Simulation summary

| Crystal | Symmetry | System | Functional | Size of cubic forces relative to harmonic forces in per cent for classical thermal motion | Percentage contribution of four-phonon processes to the scattering of heat-carrying phonons | Percentage of lattice thermal conductivity from wave-like tunnelling |
|---|---|---|---|---|---|---|
| VBaAs2O8 | P21/c, monoclinic | calculated at 600 K | r²SCAN+U | 22 | 27 | 63 |